Zn2Sb2O7 (C2/m), [001] axis strained uniaxially by +1.2%
functional: DFT-HSE06
computed Eg: 3.46 eV

Fe4Co3PdB4 (Amm2)
functional: rSCAN
computed Eg: 0.00 eV

SnSi2O6 (C222), -1.2% isotropic strain within the (001) plane
functional: DFT-r2SCAN
mean atomic volume: 16.0 Å³ per atom

La2Zr2O7 pyrochlore, +1% isotropic strain within the (001) plane
functional: SCAN
harmonic mean of the directional hole effective masses: 0.830 m_0

Fe2Co7Pt3 (Cm), -3% biaxial strain in the (001) plane
functional: EAM (force field)
strain energy: 23.23 meV/atom
direction-averaged in-plane stress σip (positive for tension): -11.17 GPa

Ca2Ti2SnO8 (C2/m)
functional: DFT (LDA)
remark: doubtful: it includes the strain energy of another functional's geometry
formation energy from the elements: -3.08 eV/atom

TaMoRu2Ni2Si6 (Cm), uniaxial ε_[001] = +3%, ε⊥ = 0
functional: DFT-r2SCAN
DOS within ~0.4 eV of EF: 0.364 states/eV per atom
strain energy: 9.274 meV/atom
uniaxial stress σ (positive in tension): 6.709 GPa

TaMnSe5 (P21/m), magnetic ordering: ferromagnetic
functional: DFT-HSE06
computed Eg: 0.00 eV

TiSn3SSe7 (P3m1), -1.5% isotropic strain within the (0001) plane
functional: PBEsol0
computed Eg: 1.17 eV

MgZnGa2Al2O8 (Imm2), -0.5% biaxial strain in the (001) plane
functional: DFT-PBEsol
mean atomic volume: 9.9 Å³ per atom

TaV3Cu2 (P-1)
functional: OFR2
remark: doubtful: it includes the strain energy of another functional's geometry
formation energy from the elements: 0.06 eV/atom

Ru3IrGa4 (R-3m)
functional: rMS-RPBEl
remark: doubtful: it includes the strain energy of another functional's geometry
formation energy from the elements: -0.39 eV/atom

Al5Cd (Pmma)
functional: DFT-r2SCAN
mean atomic volume: 17.4 Å³ per atom

Co5Pt4Ni (Pmmm)
functional: DFT-PBEsol
DOS within ~0.2 eV of EF: 1.140 states/eV per atom
spin polarization near the Fermi level: -64.24 %
maximum site-projected spin moment: 1.793 μ_B
magnetocrystalline anisotropy constant K (K > 0 for an easy axis): 0.893 MJ/m³
orbital part of the moment on the most strongly magnetic element: 0.064 μ_B
Hill shear modulus: 122.7 GPa

Sc2PtPdGa2 (P-6m2)
functional: SevenNet-l3i5 (machine-learned potential)
remark: without LO-TO splitting
highest optical phonon frequency at Γ: 256 1/cm

Ti2CoSb (P21/m)
functional: HISS
computed Eg: 0.00 eV

Ca2GeTe4 (P21/m)
functional: PET-OMat-S (machine-learned potential)
lowest optical phonon frequency at Γ (imaginary shown as negative): -51.81 1/cm

AgMnTiS4 (Imma), +1.5% isotropic strain within the (001) plane
functional: DFT-r2SCAN
DOS within ~0.4 eV of EF: 0.289 states/eV per atom
maximum site-projected spin moment: 3.822 μ_B
strain energy: 1.878 meV/atom
direction-averaged in-plane stress σip (positive for tension): 0.872 GPa

Ti2Si2WC5 (P3m1)
functional: DFT-PBEsol
mean atomic volume: 11.9 Å³ per atom

Be3Zn3SeTe5 (P3m1)
functional: DFT-PBEsol
lowest optical phonon frequency at Γ (imaginary shown as negative): 29.06 1/cm

SnNi5 (P-62m)
functional: DFT-r2SCAN
remark: doubtful
bulk modulus K: 189 GPa

BeCdHgSe3 (P3m1), +1% isotropic strain within the (0001) plane
functional: DFT-HSE06
computed smallest direct gap: 1.238 eV
harmonic mean of the directional hole effective masses: 0.260 m_0
strain energy: 1.210 meV/atom
direction-averaged in-plane stress σip (positive for tension): 0.849 GPa

Sc3Ni2Zn (P4/mmm)
functional: DFT-PBEsol
remark: without LO-TO splitting
highest optical phonon frequency at Γ: 268 1/cm

Be4Mg2SeTe5 (Cm)
functional: DFT-PBEsol
remark: doubtful
harmonic mean of the directional hole effective masses: 0.380 m_0

Sn2SiSe3S (Cm), Cm order with 56% unlike pairs
functional: DFT-HSE06
computed Eg: 1.24 eV

LiYTi2O6 (R3)
functional: DFT-HSE06
density ρ: 4.404 g/cc
average nearest-neighbor distance: 1.925 Å
lattice parameter a: 5.275 Å
c-axis length: 13.50 Å
average distance from the Y site to its 6 nearest neighbors: 2.288 Å

NbPt2Se6 (C2/m)
functional: rSCAN
DOS within ~0.2 eV of EF: 0.503 states/eV per atom

KAuS2 (Cmcm), in the unit cell of RbAuS2
functional: DFT (LDA)
harmonic mean of the directional hole effective masses: 1.200 m_0

FeB-type TiB, +1.2% isotropic strain within the (010) plane
functional: CHGNet 0.3.0 (machine-learned potential)
strain energy: 2.223 meV/atom
direction-averaged in-plane stress σip (positive for tension): 2.683 GPa

MgGeAs2 (P-4m2)
functional: DFT-PBEsol
mean atomic volume: 24.6 Å³ per atom

Ti2N2Se (P-3m1)
functional: DFT-PBEsol
mean atomic volume: 12.6 Å³ per atom

YGa3 (Pm-3m), in the unit cell of YPt3
functional: DFT (LDA)
DOS within ~0.2 eV of EF: 0.354 states/eV per atom
mean carrier speed at the Fermi energy: 8.142 10⁵ m/s